We ran rev-vdW-DF2//r2SCAN+rVV10 on atomic Cl adsorbed on GaN(0001), with three F for every four top Ga atoms (coverage of 0.95 nm⁻²) (remark: not checked against measurements; a self-trapped state could be lower; the gap nearly closes, so it's sensitive to the cell and method; the slab has an unscreened polarization field; a bond of the surface opens) and found that its adsorption energy (negative if bound) is -1.88 eV and its adsorption energy (against half a free Cl2 molecule) is -0.47 eV.
When the etch step *MoCl2 + *Cl → MoCl3(g) (the Mo is an adatom, and takes Cl from the terrace) on Mo(110) at a terrace loading of 3.6 Cl/nm² (1.12 nm² surface cell) is calculated with r2SCAN+rVV10 (remark: other bonds change too; the open-shell product is less sure), the zero-point correction to the reaction energy (to the separated products) is -0.05 eV.
When WCl₆(ads) on clean Rh(111) (intact molecule, surface coverage 1.01 nm^-2) is calculated with r2SCAN+rVV10 (remark: at best metastable, as a reacted form is lower in r2SCAN+rVV10), the deformation energy of the surface is 0.35 eV, the deformation energy of the adsorbate is 2.50 eV, the interaction energy of the deformed adsorbate and surface is -6.33 eV and the nonlocal dispersion term of the adsorption energy is -0.98 eV.
We ran HSE06 (relaxed in HSE06) on substitutional N on the O site in amorphous In-Zn-O (In:Zn = 2:1) (average over sites) (remark: a learned potential made the glass; not checked against measurements, and a related check on crystals missed) and found that its effective correlation energy U is -0.29 eV.
We ran HISS on N on O's site in amorphous Ga-Zn oxide (Ga:Zn = 1:5) (at an O site originally bonded to Zn at 1.82 Å, Zn at 2.05 Å, Zn at 2.12 Å, Zn at 2.18 Å, Fermi level at the conduction band minimum, against ½N2 and ½O2) (remark: a learned potential made the glass; not checked against measurements, and a related check on crystals missed; a single hole may be bound too weakly; one site in one model) and found that its formation energy (charge 0) is 4.56 eV.
We ran r2SCAN on Rh-for-Ta substitution in amorphous Ta₂N (average over sites) (remark: not checked against measurements; a learned potential made the glass; only 2 sites gave a value; sites were chosen for an easy hop of the host's atom) and found that its barrier to hop into a neighbouring Ta vacancy is 0.55 eV.
We ran HSE06 on fluorine substituting for oxygen in baddeleyite (zirconium(IV) oxide) (charge 0, spin 1/2, on the O site with 3 Zr at a mean 2.09 Å, about C1 symmetry, nucleus: Zr with 7 O at 2.07 to 2.29 Å, 3.32 Å from the atom with the most spin) (remark: hardly checked against measurements for such a metal; the orbital term is left out, and may be large; the isotropic part lacks core polarization) and found that its axial ⁹¹Zr hyperfine coupling b (A∥ = a + 2b) is -1.93 MHz.
We ran rev-vdW-DF2 on the band of the O-H stretch of OH bonded to Si (2 modes per cell) at the reacting site before the step O-H* + SiH3(NiPr2) → O-SiH3* + HNiPr2 on Q³ α-cristobalite SiO₂(101) surface (4.9 SiOH nm⁻²) (cell area 1.6 nm²) and found that its mean length of the stretching bonds is 0.976 Å.
We ran RPBE//r2SCAN+rVV10 on the etch step Br2(g) → Br (on 1 Hf and 1 O) + Br (on 2 Hf) (Br2 breaking its Br-Br bond) on clean m-HfO₂(001) (1.06 nm² surface cell) (remark: not checked against measurements; a higher saddle may lie on the way; the saddle covers only a later part of the step; the saddle covers only part of the step; the surface is metastable, as it has a lower form) and found that its reverse barrier is 0.20 eV.
When interstitial Cl in non-crystalline InGaZnO₄ (mean across sites, E_F at CBM, reservoir ½Cl₂) is calculated with HSE06 (relaxed in HSE06) (remark: a learned potential made the glass; not checked against measurements), the formation energy (charge -1) is -0.71 eV.
We ran RPBE//r2SCAN+rVV10 on the reaction pyrrole → C4H4N* + H* (by C-H scission, on the surface's metal atoms) on clean (100)-oriented TiN surface (1.16 nm² supercell) (remark: not checked against measurements) and found that its reaction energy (from the separated reactants to the adsorbed products) is 1.17 eV.
We ran RPBE//r2SCAN+rVV10 on the reaction SiH2Cl2(g) → SiH2Cl* + Cl* (dissociative adsorption; the two halves go to the two atoms of one dimer) at whichever two nearby dimer atoms give the lowest path (bare Si and bare Si) on clean Ge(001)-(2×1) capped with a single atomic layer of Si (2.56 nm² surface cell) (remark: r2SCAN+rVV10 missed its lab check on barriers) and found that its activation barrier (from the adsorbed state) is 0.04 eV, its transition-state energy (relative to the separated reactants) is 0.20 eV, its reverse barrier is 1.72 eV and its overall barrier (largest rise from any state to a later one) is 0.20 eV.
When CHCHCHCC* → CHCHCH* + C2* on Si-terminated PtSi(011) (b < a < c) is calculated with harmonic transition-state theory on optB88-vdW//rev-vdW-DF2 (remark: the same calculation in rev-vdW-DF2 missed its lab check on barriers), the log10 of the backward rate constant in s⁻¹ (300 °C, per site at unit coverages) is 4.6.
When CH₂C(CH)CH₂ adsorbed on the Ru(10-15) surface is calculated with rev-vdW-DF2 (remark: this method missed its lab check), the formation energy (against CH4(g) and H2(g)) is 2.22 eV.
We ran harmonic transition-state theory on rev-vdW-DF2 on the reaction TiCpCl* → TiCl* + (Cp)* on Si-terminated C54-TiSi2(111) precovered with 8.8 Si per nm² (1.36 nm² cell) (remark: this method missed its lab check on clean surfaces' barriers; the saddle is mainly another motion than the bond's breaking) and found that its log10 of the forward rate constant in s⁻¹ (200 °C) is 0.2, its log10 of the forward rate constant in s⁻¹ (300 °C) is 2.5, its log10 of the forward rate constant in s⁻¹ (400 °C) is 4.2 and its log10 of the backward rate constant in s⁻¹ (300 °C, per site at unit coverages) is 10.9.
We ran rev-vdW-DF2 on H on Se's site in free-standing monolayer 1T-SnSe2 (remark: depends on the cell's size; not checked against measurements) and found that its formation energy when neutral (from H2 gas and solid Se) is 1.26 eV.
We ran a collision-limit estimate on PBE0-D3(BJ) on the gas-phase reaction InBr3(NCMe) → InBr3 + MeCN (NCMe: acetonitrile) (remark: not checked against measurements) and found that its log10 of an upper bound on the high-pressure rate constant in s⁻¹ (200 °C) is 8.5, its log10 of an upper bound on the high-pressure rate constant in s⁻¹ (300 °C) is 10.0 and its log10 of an upper bound on the high-pressure rate constant in s⁻¹ (400 °C) is 11.0.
When ruthenium substituting for aluminum in w-aluminium nitride (total magnetic moment 0 μB for q = +1 and 1 μB for q = 0) is calculated with HSE06, the transition level above valence band (+1/0) is 2.77 eV and the transition level below conduction band (+1/0) is 2.82 eV.
We ran B3LYP-D4/C-PCM on the ninth transition state in the aqueous cleavage of the Si-N bond of Si(NH2)2F-NHSiH3 (a cluster model of silicon nitride) by F⁻ (6 further explicit waters, etchant at 1 mol/L, associative path; at this point: Si-N breaks) and found that its Si-N distance (bond to the leaving group) is 2.630 Å and its magnitude of the imaginary frequency is 90 cm-1.
We ran HSE06 on r2SCAN+rVV10 geometries on Hf₀.₅Zr₀.₅O₂ (Pca2₁) doped with Ce at 6.25% of the cation sublattice (in-plane cell vectors of the polar phase's (001) plane scaled by +1% biaxial strain, own orientation of lowest energy, one special quasi-random Hf₁₅Zr₁₅Ce₂O₆₄ cell) (remark: not checked against measurements) and found that its highest filled level relative to the polar Pca21 film's (aligned at the anions) is -0.01 eV and its lowest empty level relative to the polar Pca21 film's (aligned at the anions) is 0.04 eV.
When an H atom (of a hydroxyl; nearest O at 0.978 and 2.04 Å; its O has In at 2.19 Å (which has 5 O), In at 2.25 Å (5 O), In at 2.54 Å (6 O)) at interstitial H (charge +1; as a hydroxyl; nearest metals In at 2.6 Å, In at 2.6 Å, In at 2.6 Å, In at 3.1 Å and In at 3.5 Å) in In₂O₃ in the amorphous phase is calculated with LAK on r2SCAN geometries (remark: such values missed their lab check, which had only other elements; a learned potential made the glass), the quadrupole coupling C_Q of ²H is 0.260 MHz and the field-gradient asymmetry η is 0.07.
When D024 ZrPt3 in P63/mmc (r2SCAN structure) is calculated with PBEsol, the product ρλ of resistivity and mean free path (constant mean free path, along a) is 90.2 ×10⁻¹⁶ Ω m², the product ρλ of resistivity and mean free path (constant mean free path, along c) is 41.8 ×10⁻¹⁶ Ω m² and the product ρλ of resistivity and mean free path (constant mean free path, from the conductivity's mean over directions) is 65.1 ×10⁻¹⁶ Ω m².
We ran r2SCAN with HSE06 band edges on lead substituting for silicon in α-trisilicon tetranitride (substitutional on Wyckoff letter c (multiplicity 6), nitrogen coordination number 4, mean neighbour distance 1.74 Å) and found that its highest stable charge is 0.00 e and its lowest stable charge is -2 e.
When gaseous GeCl2(NEtMe) (name: dichloro(ethylmethylamido)germanium) is calculated with r2SCAN-D4//ωB97X-D3(BJ) (remark: not checked against measurements), the vertical ionization energy is 8.01 eV, the vertical electron affinity is 1.94 eV, the adiabatic electron affinity is 2.83 eV and the anion vertical detachment energy is 3.48 eV.